DFT results

At the r2SCAN level, VCoB2 (space group I-4m2) shows a formation enthalpy of -0.6 eV/atom.
At the PBE level, rhombohedral TiMn₂B₆ (space group R3̄m) shows a formation enthalpy of -0.5 eV/atom.
According to LDA, trigonal Zn₃S₂Se (space group P3m1) (remark: doubtful: it includes the strain energy of another functional's geometry) has a formation enthalpy of -0.8 eV/atom.
According to r2SCAN, β-platinum diiodide (remark: doubtful: it includes the strain energy of another functional's geometry) has a formation enthalpy of -0.4 eV/atom. As measured, PtI2 (phase not stated) has a formation enthalpy of -17 kJ/mol (298.15 K).
According to PBE+D3(BJ), trigonal Nb₂Se₃Te (space group P3m1) has a formation enthalpy of -0.7 eV/atom.
According to r2SCAN, cubic ZnCdRh₄O₈ (space group F4̄3m) (remark: doubtful) has a formation enthalpy of -1.1 eV/atom.
According to PBE, Fe2B (space group I4/mcm) (remark: doubtful: it includes the strain energy of another functional's geometry) has a formation enthalpy of -0.3 eV/atom. Experimentally, it has a formation enthalpy of -71 kJ/mol, or -0.245 eV/atom.
At the LDA level, a 2D slab of monoclinic TiSn₂Se₆ (space group C2/m) (1 layer) (remark: doubtful: it includes the strain energy of another functional's geometry) shows a formation enthalpy of -0.5 eV/atom.